* tetragonal Ta2Rh2In in #139: MACE-MPA-0 (machine-learned potential) min. optical phonon freq. at Γ (imag. as negative) 69.88 cm-1
* tetragonal Sr2Rh4NiSn3 in #115: MACE-MPA-0 (machine-learned potential) min. optical phonon freq. at Γ (imag. as negative) 23.42 cm-1
* trigonal LiGeBiTe3 in #156: rev-vdW-DF2 min. optical phonon freq. at Γ (imag. as negative) 50.86 cm-1
* Sc3CoAl3Ge2 in P-62m: GGA-PBEsol min. optical phonon freq. at Γ (imag. as negative) 168.3 cm-1